Calculated properties

| formula | symmetry | case | method | maximum dynamically screened moment of a d shell in the paramagnetic state [μB] | largest instantaneous d-shell magnetic moment [μB] |
|---|---|---|---|---|---|
| tetragonal BaLaFeTaO6 | I-4 | uniaxially strained by -0.8% along [100] | PBEsol+DMFT | 3.810 | 3.840 |